HSE06 on r²SCAN geometries predicts that an O atom (bonded to 2 Ga and 1 Zn at 1.89 to 1.97 Å) in a-GaZnO (Ga:Zn = 1:2) (melt-quench model no. 5, without defects) (remark: such values missed their lab check; a learned potential made the glass) has a quadrupole coupling C_Q of ¹⁷O of 4.39 MHz.
HSE06 on r²SCAN geometries predicts that an O atom (bonded to 2 Ga and 1 Zn; 3.91 Å from the defect) at interstitial H (charge +1; as a hydroxyl; nearest metals Zn at 2.3 Å, Ga at 2.4 Å, Zn at 2.8 Å, Ga at 3.0 Å and Ga at 3.1 Å) in a-GaZnO (Ga:Zn = 2:1) (remark: such values missed their lab check; a learned potential made the glass) has a quadrupole coupling C_Q of ¹⁷O of 5.33 MHz.